DFT results

Compound	Symmetry	Theory	Remark	Bulk modulus [GPa]
CaMgGe2P4	I-4	PET-OMat-S (machine-learned potential)	doubtful: the cell is unstable against strain in DFT	47
ordered NaIn0.5Ga0.5S2	I-4	MACE-MPA-0 (machine-learned potential)	-	33